{"compound": "ordered Sr₀.₂₅Ca₀.₇₅O", "space_group": "Pm3̄m", "method": "a model fitted to full electron-phonon transport (PBEsol, on bands fitted to HSE06's)", "optimized power factor S²σ for electron doping (directional mean, model calibrated on full matrix elements) [μW/(cm K²)]": 7.2}
{"compound": "TlErS₂ (thallium erbium sulfide)", "space_group": "R3̄m", "method": "a model fitted to full electron-phonon transport (PBEsol, on bands fitted to HSE06's)", "optimized power factor S²σ for electron doping (directional mean, model calibrated on full matrix elements) [μW/(cm K²)]": 5.5}